DFT results

Q: What does DFT (PBE) give for Cs2SrSn4 [R3m]?
A: The calculated E_gap is 0.78 eV.

Q: What does HSE06 hybrid DFT give for (C3H3N3)2(I2) [P-1, triclinic]?
A: The calculated E_gap is 3.36 eV.

Q: What does r2SCAN+rVV10 give for Ta2CCl2 [R-3m, rhombohedral] (no spin)?
A: The calculated E_gap is 0.00 eV.

Task: estimate the r2SCAN+U result for Ho2CoPa4O14 [P42/mnm] (remark: 4f levels left out).
Answer: calculated E_gap 3.12 eV

Q: What does HSE06 hybrid DFT give for BeClF [Cmc21, orthorhombic]?
A: The calculated E_gap is 8.27 eV.

Q: What does r2SCAN meta-GGA give for Tb2Mg3Ru [P4/mmm] (remark: 4f levels left out)?
A: The calculated E_gap is 0.00 eV.

Q: What does HSE06+D3 give for BiPS4 [P4/nbm]?
A: The calculated E_gap is 1.22 eV.

Task: estimate the r2SCAN meta-GGA result for RbKSrBr4 [Imma].
Answer: calculated E_gap 4.78 eV